According to RPBE//r2SCAN+rVV10, the etch step Cl2(g) → 2 Cl (each on 1 Ti) (Cl2 breaking its Cl-Cl bond) on bare C54-TiSi2(001) (surface area of 1.57 nm² per cell) (remark: not checked against measurements; the surface is metastable, as it has a lower form) has a reaction energy from the separated reactants to the product of -4.98 eV.
At the optB88-vdW//rev-vdW-DF2 level, the reaction Ti(NH3)Cl4* → Ti(NH3)Cl3* + Cl* on N/Ti-terminated TiN(100) (remark: this method puts whole depositions too far uphill) shows a reaction energy for separately adsorbed reactants and products of 0.76 eV.
According to HSE06-D3(BJ)//r2SCAN+rVV10, the reaction F* + aniline → NHPh* + HF on F-terminated amorphous SiO2 (4.1 F nm⁻²) (A = 1.45 nm² per cell) (remark: not checked against measurements; one patch of a glass that a learned potential made; the slab has a lower form) has a reaction energy before product desorption, relative to the separated reactants of 0.30 eV, a reaction energy between isolated reactants and isolated products of 0.61 eV, an energy of the separated products relative to the separated reactants, with surface annealing of 0.43 eV and an energy of desorption of the volatile product of 0.31 eV.
According to r2SCAN+rVV10//rev-vdW-DF2, the elementary step BH3* → BH2* + H* on Br-covered Mo(110) with 6.2 preadsorbed Br atoms per nm² (in-plane cell area 1.12 nm²) (remark: not checked against measurements) has a reaction energy for separately adsorbed reactants and products of -0.38 eV.